Within vdW-DF-C09, trigonal Sn$_{5}$Ge$_{10}$Pb (P3m1) (remark: doubtful: it includes the strain energy of another functional's geometry) is found to have a formation energy per atom of 0.1 eV/atom.
ScGa5B2N8 (P3m1) was studied in DFT (LDA) (remark: doubtful: it includes the strain energy of another functional's geometry), where its formation energy per atom equals -1.0 eV/atom.